r2SCAN meta-GGA run on CrTiN2 (R-3m) finished: mean ε2 over 800–2500 nm (interband only, no Drude term) = 13
r2SCAN meta-GGA run on La2RuIr3P4 (P-4m2, no. 115) finished: mean ε2 over 800–2500 nm (interband only, no Drude term) = 20